Calculated properties

crystal & space group & theory & magnetization M [μ_B/atom] \\
\hline
Na$_3$BrCl$_2$ & P$\bar{3}$m1 & r2SCAN & 0.0 \\
Bi11NiF36 & C2 & PBEsol & 0.0 \\